Computed values

zinc-blende ZnSe (space group F-43m), Li on Zn's site next to a vacancy of Se, charge +1, C3v symmetry by r2SCAN meta-GGA (remark: the structure may be metastable in r2SCAN) => mean distance from Li to 3 Se neighbours (for the defect's Li, 64-site cell, one k-point) 2.421 Å, net spin moment 0 μB